Within harmonic transition-state theory on optB88-vdW//rev-vdW-DF2, the reaction Ru(tmm)* → Ru* + tmm* on Ru(0001) (tmm: trimethylenemethane) (remark: the same calculation in rev-vdW-DF2 missed its lab check on barriers) is found to have a base-10 logarithm of the forward reaction rate constant in s⁻¹ at 200 °C of 8.2, a base-10 logarithm of the forward reaction rate constant in s⁻¹ at 300 °C of 9.0, a base-10 logarithm of the forward reaction rate constant in s⁻¹ at 400 °C of 9.5 and a lg(k_rev/s⁻¹) at 300 °C, site-normalised, unit coverages of 5.7. Within r2SCAN, an O atom (bonded to 1 In, 1 Ga and 1 Zn; 3.31 Å from the defect) at an O vacancy (charge 0; the missing O was bonded to 1 In, 2 Ga and 1 Zn; nearest metals Zn at 1.5 Å, Ga at 1.7 Å, Ga at 2.3 Å, In at 2.4 Å and Ga at 3.7 Å) in amorphous InGaZnO4 of low density (5.53 g/cm³) (remark: such values missed their lab check; a learned potential made the glass) is found to have a ¹⁷O quadrupolar coupling constant C_Q of 5.01 MHz and an electric field gradient asymmetry parameter of 0.22. Ti at the coincidence interface of Ru(0001) with Ti(0001) (one solute atom per 1.01 nm², matched at 16:13 surface cells, rotated by 13.9°, Ti strained by 2.2% and 2.2%) was studied in r2SCAN (remark: not checked against measurements; an idealized interface, with no sites tried inside the Ti; the conductor would break within itself first), where its impurity segregation energy at the cleaved Ti surface with respect to a substitutional site in the Ru bulk (negative values favour segregation) equals 1.89 eV. Within PBE0-D3(BJ)//ωB97X-D3(BJ), dissociative electron ionisation of an isolated AlH2(AsH3) molecule into AlH(AsH3)⁺, atomic hydrogen and 2 outgoing electrons (remark: not checked against measurements) is found to have a thermodynamic energy threshold E_thr at 0 K of 9.28 eV. F on O's site in amorphous Ga2O3 (charge +1, as a fluoride ion, with F bonded to Ga at 1.92 Å, Ga at 2.17 Å, Ga at 2.23 Å) was studied in r2SCAN (remark: a learned potential made the glass), where its highest harmonic vibrational frequency of the defect atoms (host fixed) equals 412 cm^-1 and its QTAIM charge of that F atom equals -0.80 e. CaAuGa (Pnma) (at the r2SCAN equilibrium geometry, lattice constants ordered b < a < c) was studied in HSE06 + Boltzmann transport with a constant mean free path (remark: not checked against measurements), where its transverse Lorentz-force magnetoresistance Δρ/ρ (mean over three axes, B × MFP = 100 T nm) equals 2.6 %, its transverse Lorentz-force magnetoresistance Δρ/ρ (mean over three axes, B × MFP = 1000 T nm) equals 48 %, its orbital Δρ/ρ (B ∥ I, three-axis average, Bℓ = 100 T nm) equals 1.2 % and its orbital Δρ/ρ (B ∥ I, three-axis average, Bℓ = 1000 T nm) equals 21 %. Within r2SCAN+rVV10, WO2Cl2 adsorbed on the α-cristobalite SiO2 (101) surface (4.9 single silanols nm⁻²) (molecular adsorption, coverage 0.61 nm⁻²) is found to have an adsorption-induced deformation energy of the surface of 0.26 eV, an energy cost of distorting the adsorbate from its free geometry to its adsorbed geometry of 0.26 eV, an interaction energy of the deformed adsorbate and surface of -1.41 eV, an Ec^nl contribution to E_ads of -0.30 eV, a ZPE change on adsorption of 0.02 eV and a harmonic wavenumber of the highest-frequency adsorbate mode of 1037 cm^-1. Within rev-vdW-DF2, the band of the antisymmetric Hf-N stretch of N bonded to two C and Hf (mixed with the rock of CH3 bonded to N; skeletal bend at N bonded to two C and Hf; one mode per cell) at the reacting site after the step O-H* + Hf(NEtMe)4 → O-Hf(NEtMe)3* + HNEtMe on fully passivated Ge(100)-2×1 with one OH on each dimer atom along one side of the row and one H on each along the other (lateral cell size 1.3 nm²) (remark: the product may have lower forms) is found to have an average interatomic distance in the bonds that stretch of 2.062 Å. Within r2SCAN+rVV10//rev-vdW-DF2, SiCl2 adsorbed on Co/Si-terminated CoSi(100) (remark: the same calculation in rev-vdW-DF2 missed its lab check on binding energies; the slab's lower magnetic state isn't used) is found to have a free energy of adsorption with harmonic vibrational contributions at 200 °C and 10 Pa of -1.57 eV, a free energy of adsorption with harmonic vibrational contributions at 300 °C and 10 Pa of -1.31 eV and a free energy of adsorption with harmonic vibrational contributions at 400 °C and 10 Pa of -1.05 eV. Within r2SCAN+rVV10, m-ZrO2 (space group P21/c) with substitutional Gd at 6.25% and Ti at 3.12% of cation sites plus charge-compensating vacancies at 1.56% of O sites (zero external stress, random alloy modelled by one Zr29Gd2TiO63 SQS) is found to have an ECN of O of 3.4 and a mean interatomic distance from O to its bonded neighbors of 2.140 Å. The reaction Mo(PhEt)2 → C16H19Mo* + H* (by C-H scission; Mo(PhEt)2 = bis(ethylbenzene)molybdenum) at a full inhibitor layer of pyridine (bound by pyridine → C5H4N* + ½ H2; 4.7 per nm²), less one molecule per cell, on clean W(110) (lateral cell area: 1.48 nm²) was studied in r2SCAN+rVV10 (remark: not checked against measurements; a spectator ligand has slipped on or left its metal; a structure isn't fully relaxed; other bonds change too; the inhibitors move aside, over an unknown barrier), where its ΔETS (vs. separated reactants) equals -0.17 eV, its ΔETS = ETS(with inhibitor) − ETS(without inhibitor), best site on each surface equals 3.73 eV and its E(adsorbed products) − E(separated reactants) equals -1.08 eV. Within r2SCAN + T-matrix and Boltzmann transport, an interstitial Fe atom in zinc-blende GeSi (F-43m) (chemically ordered model, uncharged defects at 1E20/cm³, 2 unpaired e⁻ per defect) (remark: this method missed its lab check; leaves out scattering by the defect's spin or reorientation; the real, disordered material conducts heat much less well) is found to have a LTC at room temperature with a 20 nm boundary MFP of 8.74 W m-1 K-1, a LTC at room temperature with a 100 nm boundary MFP of 20.2 W m-1 K-1 and a LTC at room temperature with a 1000 nm boundary MFP of 41.5 W m-1 K-1. Within ωB97X-D3(BJ), gaseous GeHI2⁻ (singlet, anion of: diiodogermyl radical) is found to have a Hirshfeld charge on Ge of -0.10 e, a Hirshfeld charge on H of -0.14 e and a Hirshfeld partial charge on each iodine atom of -0.38 e. Within LAK on r2SCAN geometries, an O atom (bonded to 2 In, 1 Ga and 1 Zn at 1.84 to 2.25 Å) in non-crystalline In–Ga–Zn oxide with [In]:[Ga]:[Zn] = 2:1:1 (quenched structure 2, no defects) (remark: such values missed their lab check; a learned potential made the glass; the sign means little, as η is near 1) is found to have a ¹⁷O quadrupolar coupling constant C_Q of -2.86 MHz. Within LAK on r2SCAN geometries, an O atom (bonded to 2 In and 2 Zn; 3.10 Å from the defect) at interstitial H (charge -1; as H on metal; nearest metals In at 1.7 Å, Ga at 2.6 Å, Zn at 2.7 Å, Ga at 2.8 Å and Zn at 3.1 Å) in non-crystalline In–Ga–Zn oxide with [In]:[Ga]:[Zn] = 2:1:3 (remark: such values missed their lab check; a learned potential made the glass; usually not the lowest form at this charge; includes a lasting rearrangement of the glass) is found to have a ¹⁷O quadrupolar coupling constant C_Q of 2.26 MHz. V_Ni in a-Ni50Ta50 (avg. over sites) was studied in PBEsol on r2SCAN geometries (remark: not checked against measurements; a learned potential made the glass; only 2 sites gave a value; sites were chosen for an easy hop of the host's atom), where its Em (adjacent Ni atom into the vacancy) equals 1.49 eV. Within PBEsol ΔSCF on r2SCAN+rVV10 geometries, a surface Hf atom (bonded to 6 O, and to S of the adsorbate; 1.3 Å below the adsorbate-free surface's top heavy atom) beside reacted H2S (split into SH (on Hf) and H (on O)) on bare m-HfO2(-111) surface (θ = 0.76 nm⁻²) (remark: its lab check passed, but had no case like this; other products may be lower; less sure for a transition metal in a compound) is found to have a Hf 4f7/2 CLS relative to the substrate component of -0.10 eV. Au on Si's site next to interstitial H in diamond cubic Si (Fd-3m) (charge 0, spin 1, about Cs symmetry, nucleus: Au with 1 H at 1.71 Å and 4 Si at 2.36 to 2.55 Å, part of the defect and with the most spin) was studied in HSE06 (remark: transition-metal guests' couplings missed their lab check; the ground state is unsure; the orbital term is left out, and may be large), where its A(¹⁹⁷Au) principal value (smallest in magnitude) equals -22.3 MHz, its A(¹⁹⁷Au) principal value (second largest in magnitude) equals -23.9 MHz, its largest-magnitude ¹⁹⁷Au hyperfine A-tensor eigenvalue equals -50.2 MHz and its core-polarization part of the isotropic ¹⁹⁷Au hyperfine coupling equals -3.56 MHz. Within RPBE//rev-vdW-DF2, the reaction Mo(Cp)* → Mo* + (Cp)* on Mo(110) is found to have an activation energy from the adsorbed reactant of 0.11 eV. Within RPBE ΔSCF on r2SCAN+rVV10 geometries, a surface Co atom (bonded to H and 7 Si; 0.6 Å below the adsorbate-free surface's top heavy atom) beside reacted B2H6 (split into B2H5 (on Co and Si) and H (on Co)) on bare CoSi2(111), ending in a Si-Co-Si trilayer (coverage 0.91 per nm²) (remark: its lab check passed, but had no case like this; other products may be lower) is found to have a Co 2p3/2 CLS relative to the substrate component of -0.05 eV. A full inhibitor layer of (3-aminopropyl)triethoxysilane (bound by APTES → SiC9H22NO3* + H*, opening a bond of the surface) on a-Si3N4 slab terminated by NH2 (4.3 nm⁻²) and NH (4.3 nm⁻²) (1.16 nm² supercell, coverage of 1.7 molecules/nm²) was studied in ωB97M-V//r2SCAN+rVV10 (remark: r2SCAN+rVV10 missed its lab check on layers' densities and losses; one patch of a glass that a learned potential made; sensitive to the site; the slab has a lower form; this layer may not form), where its reaction energy per molecule, averaged over the layer equals -1.80 eV and its reaction energy of putting back the most weakly held molecule equals -2.15 eV. Within r2SCAN on HSE06 geometries, a defect pair of a B-for-C substitution and a B-for-C substitution in 4H-SiC (P63mc) (4H polytype, charge -1, spin 1/2, on the quasi-cubic site of C and the quasi-cubic site of C, about Cs symmetry, nucleus: Si with 3 C at 1.89 to 1.90 Å and 1 B at 1.92 Å, 1.92 Å from the atom with the most spin, mean of 2 alike) (remark: the isotropic part lacks core polarization) is found to have an isotropic hyperfine interaction with the ²⁹Si nucleus of 14.5 MHz and an anisotropic HF interaction constant b for ²⁹Si (defined by A∥ = a + 2b) of 0.54 MHz. Within r2SCAN+rVV10, a single Ru adatom on Ir(111) under 1.5% of biaxial compression (remark: not checked against measurements) is found to have an Ed (hopping, easiest direction) of 0.210 eV. Within PBE0-D3(BJ)/SMD//B3LYP-D4, acidic Si–Ge hydrolysis (cluster: Si(GeH3)(OH)2-GeH3, model for: SiGe, etchant: aq. H3O⁺) (1 M etchant, +3 explicit H2O, direct reaction, no adduct formed) (remark: this method missed its lab check; in ωB97M-V/SMD it lies below a neighboring minimum, so is no barrier from that side; probably too high, as the hydronium must stay beside the bond) is found to have a TS2 free energy vs. free reactants (2 H transfers, 25 °C) of 95.9 kJ mol⁻¹. Within HSE06, an Al monovacancy in theta-Al2O3 (C2/m) (charge -1, spin 1, on the Al site with 4 O at a mean 1.77 Å, about C2h symmetry, nucleus: Al with 4 O at 1.75 to 1.80 Å, 3.12 Å from the atom with the most spin, mean of 4 alike) (remark: the isotropic part lacks core polarization) is found to have a ²⁷Al Fermi contact coupling A_iso of -0.54 MHz and an axial part b of the aluminum-27 hyperfine interaction (A∥ = A_iso + 2b) of 0.29 MHz. Within PBE0-D3(BJ)//ωB97X-D3(BJ), gaseous i-C3F7CN (name: heptafluoroisobutyronitrile) (remark: not checked against measurements) is found to have an electron affinity (adiabatic, anion much stretched) of 1.34 eV and a VDE (pronounced bond lengthening in the anion) of 3.95 eV. Within RPBE//rev-vdW-DF2, the reaction MoI2* + H* → MoI* + HI* on Si-terminated tetragonal MoSi2(112) (remark: this method puts whole depositions too far uphill) is found to have a ΔrE for separately adsorbed species of 1.78 eV. A surface Ni atom (bonded to 4 Si, and to O of the adsorbate; 0.1 Å above the adsorbate-free surface's top heavy atom) beside intact adsorbed CF3COOH on bare Pnma-NiSi(010) (shortest cell edge along b) (θ = 0.89 nm⁻²) was studied in r2SCAN ΔSCF on r2SCAN+rVV10 geometries (remark: its lab check passed, but had no case like this; the thin slab distorts; the surface is metastable, as it has a lower form; at best metastable, as a reacted form is lower), where its Ni 2p3/2 CLS relative to the substrate component equals -0.96 eV, its initial-state part of BE(Ni 2p3/2) − BE(substrate Ni 2p3/2) equals -0.93 eV and its Ni 2p3/2 XPS shift due to final-state effects, measured from the substrate's own peak equals -0.03 eV. Cu5Sn2Te7 (C2) (r2SCAN structure, axes b < c < a) was studied in HSE06 (remark: without dispersion, so weakly bound layers or chains may lie too far apart), where its constant-mean-free-path ρλ (harmonic mean over the three principal axes) equals 44.6 ×10⁻¹⁶ Ω m². Within PBEsol on rescaled r2SCAN geometries, a free-standing (001) nanofilm (thickness 0.59 nm) of NbAs (I41md) (thickness: 4 atomic layers, termination: asymmetric (Nb on top), top-side adsorbate: ordered H at 8.3 atoms/nm², temperature: 300 K, transport axis: in-plane <100> with the lower conductance) (remark: not checked against measurements; functionals differ widely on its moments) is found to have a width-normalized ballistic conductance at ΔEF = -0.2 eV of 3.31 G₀/nm, a width-normalized ballistic conductance at ΔEF = -0.1 eV of 2.77 G₀/nm, a width-normalized ballistic conductance at ΔEF = +0.1 eV of 3.30 G₀/nm and a width-normalized ballistic conductance at ΔEF = +0.2 eV of 1.97 G₀/nm. Within r2SCAN ΔSCF on HSE06 geometries, a Si atom (bonded to 3 O at 1.62 to 1.66 Å and 1 Si at 2.55 Å; 1.4 Å from the defect's centre; 5.1 Å into the amorphous SiO2 from the interface) at an O vacancy (charge 0; 3.8 Å into the amorphous SiO2 from the interface) in a stack of SiO2/Si(111) (remark: atoms' shifts narrowly missed their lab check; one small model of the interface; the frozen core made Si's shifts 12% too large in test molecules; includes this model's interface dipole) is found to have a Si 2p core-level shift relative to the mean binding energy inside defect-free Si of 3.42 eV. Within PBE0-D3(BJ)//ωB97X-D3(BJ), the gas-phase dissociative ionization e⁻ + AlCl2(NHMe) → AlCl2 + NHMe⁺ (rearranged) + 2 e⁻ (remark: not checked against measurements) is found to have a thermodynamic energy threshold E_thr at 0 K of 10.14 eV.